{"compound": "Pb4SnSe2Te3", "space_group": "Imm2", "system": "(010) surface, 12.6 Å film", "method": "GGA-PBEsol", "surface formation energy [J m-2]": 0.18}
{"compound": "Cd4HgSeTe4", "space_group": "Cm", "system": "(010) surface, 9.1 Å film", "method": "GGA-PBEsol", "surface formation energy [J m-2]": 0.23}
{"compound": "ScLaO3(11-20) surface", "space_group": "P-6m2", "system": "17.8 Å film", "method": "MACE-MPA-0 (machine-learned potential)", "surface formation energy [J m-2]": 1.72}
{"compound": "TaRuSi", "space_group": "P21/m", "system": "(010) surface, 7.4 Å film", "method": "r2SCAN meta-GGA", "surface formation energy [J m-2]": 2.90}
{"compound": "Sc3Rh2Al", "space_group": "P4/mmm", "system": "(101) surface, 12.3 Å film", "method": "SG4", "remark": "doubtful: it includes the strain energy of another functional's geometry", "surface formation energy [J m-2]": 2.04}
{"compound": "Al4NiLaGe2(10-10) surface", "space_group": "R-3m", "system": "4.7 Å film", "method": "r2SCAN meta-GGA", "surface formation energy [J m-2]": 1.34}
{"compound": "PdAu2Sn2", "space_group": "C2/c", "system": "(001) surface, 13.1 Å film", "method": "GGA-PBEsol", "surface formation energy [J m-2]": 0.94}
{"compound": "Sc3Te4(001) surface", "space_group": "C2/m", "system": "12.6 Å film", "method": "r2SCAN meta-GGA", "surface formation energy [J m-2]": 0.97}
{"compound": "In3AuNi2Y3(10-10) surface", "space_group": "P-62m", "system": "13.0 Å film", "method": "PET-OMat-S (machine-learned potential)", "surface formation energy [J m-2]": 1.16}
{"compound": "Sc3ZnAl3Ge2", "space_group": "P-62m", "system": "(10-10) surface, 5.9 Å film", "method": "r2SCAN meta-GGA", "surface formation energy [J m-2]": 1.22}
{"compound": "In8CuAgNi2(110) surface", "space_group": "P422", "system": "4.6 Å film", "method": "HSE06 hybrid DFT", "remark": "doubtful: it includes the strain energy of another functional's geometry", "surface formation energy [J m-2]": 0.66}
{"compound": "HgCu2GeS2Te2(110) surface", "space_group": "Fmm2", "system": "5.8 Å film", "method": "SG4", "remark": "doubtful: it includes the strain energy of another functional's geometry", "surface formation energy [J m-2]": 0.25}
{"compound": "Cu7Pd2(11-20) surface", "space_group": "P-31m", "system": "6.8 Å film", "method": "HISS", "remark": "doubtful: it includes the strain energy of another functional's geometry", "surface formation energy [J m-2]": 1.47}
{"compound": "AuCd-type PtNb(100) surface", "system": "11.5 Å film", "method": "GAM", "remark": "doubtful: it includes the strain energy of another functional's geometry", "surface formation energy [J m-2]": 2.27}
{"compound": "CaSrBa2(110) surface", "space_group": "P4mm", "system": "6.8 Å film", "method": "r2SCAN+D3(BJ)-ATM+SOC", "remark": "doubtful: it includes the strain energy of another functional's geometry", "surface formation energy [J m-2]": 0.40}
{"compound": "Zn2BaSb2(11-20) surface", "space_group": "P-3m1", "system": "9.1 Å film", "method": "DFT-LDA", "remark": "doubtful: it includes the strain energy of another functional's geometry", "surface formation energy [J m-2]": 0.51}